According to r²SCAN+rVV10, the band of the Si-O stretch of OH bonded to Ga and Si (mixed with the motion of the slab's own bonds; one mode per cell) at the reacting site after the step O-H* + GaMe3 → O-GaMe2* + CH4 on α-cristobalite SiO2(101) with 4.9 single silanols per nm² (1.6 nm² cell) (remark: such values missed their lab check in r2SCAN+rVV10; the product may have lower forms) has a harmonic vibrational frequency of 861 cm-1 and a harmonic wavenumber after deuteration (H → D) of 861 cm-1.
At the DFT-PBEsol level, the band of the rock of GeH3 bonded to Ge (4 modes per cell) at the reacting site after the step Ge2H6(g) → GeH3* + GeH3* (at neighbouring atoms of two dimers in one row (bare Ge and bare Ge)) on otherwise H-covered Si(001)-2×1 (2.4 nm² cell) (remark: the product may have lower forms) shows an intensity-weighted band center in the harmonic approximation of 440 cm-1.